WPt₅ (P-62m) by SevenNet-0 (machine-learned potential) (remark: without LO-TO splitting) → top optical phonon 128 cm-1